Calculated properties

hybrid DFT (HSE06) gives MoCo4Rh2Ga (P4/mmm) a density of states within about 0.4 eV of the Fermi energy of 0.417 states/eV per atom, an ω_max(Γ) of the simulation cell of 286.8 cm-1 and a mixing energy relative to MoRh6Ga and MoCo6Ga in the P4/mmm structure of 41.21 meV/atom. hybrid DFT (HSE06) gives V4MoW3 (Fmmm) a density of states within about 0.4 eV of the Fermi energy of 0.728 states/eV per atom, an ω_max(Γ) of the simulation cell of 311.6 cm-1 and a mixing energy relative to VMo and VW in the Cmmm structure of 0.708 meV/atom. BEEF-vdW gives MnCoNi4 (Pmm2) a density of states within about 0.4 eV of the Fermi energy of 1.260 states/eV per atom, a spin polarisation near the Fermi level of -46.10 % and a maximum site-projected spin moment of 3.299 Bohr magnetons. DFT (PBEsol) predicts that Cu2Ga6Ti3Zn (C2/m, No. 12) has a density of states within about 0.4 eV of the Fermi energy of 0.361 states/eV per atom, a G_Hill of 79.03 GPa, a modulus of elasticity (Hill average) of 196.6 GPa, an ω_max(Γ) of the simulation cell of 299.9 cm-1, a mixing energy relative to TiZnGa2 and TiCuGa2 in the P4/mmm structure of -8.501 meV/atom and a Hill-averaged Poisson ratio of 0.244. SCAN gives MgMoS4 (P2/c) a density of states within about 0.4 eV of the Fermi energy of 0.194 states/eV per atom. DFT (PBEsol) predicts that FrPdO2 (Cmcm) has a density of states within about 0.4 eV of the Fermi energy of 0.733 states/eV per atom and an ω_max(Γ) of the simulation cell of 606.0 cm-1. N12 gives AuCu5 (P2/m, No. 10) a density of states within about 0.4 eV of the Fermi energy of 0.285 states/eV per atom. DFT (PBEsol) gives HfZrTa2V4Ge4 (I4mm) a density of states within about 0.4 eV of the Fermi energy of 0.487 states/eV per atom.